Formula	System	Method	Remark	Initial-state In 1s core-level binding energy shift relative to the In average in the defect-free film [eV]	Initial-state In 1s core-level binding energy shift relative to the same atom in the defect-free structure [eV]
amorphous InGaZnO4 (cooled at 270 K/ps)	In atom (bonded to 6 O; 3.68 Å from the defect) at an O vacancy holding one H (charge -1; as H on metal; the missing O was bonded to 1 In, 1 Ga and 2 Zn; nearest metals Zn at 1.7 Å, Zn at 1.8 Å, Ga at 1.8 Å, In at 2.6 Å and Zn at 3.3 Å)	r²SCAN	not checked against measurements; a learned potential made the glass; it may ionize in a larger cell; metals trap two of the electrons, and in HSE06 such forms are almost never as stable as charge +1; without the cell's charged background, about 0.2 eV higher per unit of positive charge; with the core hole its sign may differ	0.06	0.20